DFT results

When Ta₄WNi₂Os (P4mm, no. 99) is calculated with DFT-PBE, the crystallographic density Dx is 16.20 g/cm^3, the cohesive energy per atom is 7.61 eV atom⁻¹ and the total DOS at the Fermi energy is 0.55 per eV per atom. When FrRbHfF₆ (R3, no. 146) is calculated with DFT-PBEsol, the crystallographic density Dx is 4.72 g/cm^3. When Mg₃Co₄Ge₄ (Immm, no. 71) is calculated with DFT (r2SCAN), the crystallographic density Dx is 6.01 g/cm^3, the formation energy with respect to competing phases is 98 meV per atom and the total DOS at the Fermi energy is 0.48 per eV per atom. When vacancy-ordered double perovskite rubidium hexachlorotitanate (Fm-3m, no. 225) is calculated with r2SCAN+rVV10, the crystallographic density Dx is 3.00 g/cm^3, the formation energy with respect to competing phases is -123 meV per atom and the cohesive energy per atom is 3.80 eV atom⁻¹. When Rb2TiCl6 (Fm-3m) is measured, the density is 2.92 g/cm³ (298 K). When NaAlSe₂ (I4/mcm, no. 140) is calculated with DFT (r2SCAN), the crystallographic density Dx is 3.73 g/cm^3, the formation energy with respect to competing phases is 24 meV per atom and the cohesive energy per atom is 3.64 eV atom⁻¹. We ran r2SCAN+U+rVV10 on MnRuI6 (P312) and found that its crystallographic density Dx is 5.57 g/cm^3 and its total DOS at the Fermi energy is 0.518 per eV per atom. When Y₂Fe₃Ir (R-3m, no. 166) is calculated with DFT-PBE, the crystallographic density Dx is 8.85 g/cm^3, the formation energy with respect to competing phases is 28 meV per atom, the cohesive energy per atom is 5.41 eV atom⁻¹ and the total DOS at the Fermi energy is 0.70 per eV per atom. When CaSc₃O₅ (Cmcm, no. 63) is calculated with DFT-PBE, the crystallographic density Dx is 3.92 g/cm^3, the formation energy with respect to competing phases is 10 meV per atom, the cohesive energy per atom is 6.60 eV atom⁻¹ and the total DOS at the Fermi energy is 0.26 per eV per atom.